Computed values

Calculations on Ti2Nb2NiCu3 (Pmm2, #25) with BLYP (remark: doubtful: it includes the strain energy of another functional's geometry) yield a mixing energy relative to Ti4NiCu3 and Nb4NiCu3 in the Pmm2 structure of -8.060 meV atom⁻¹.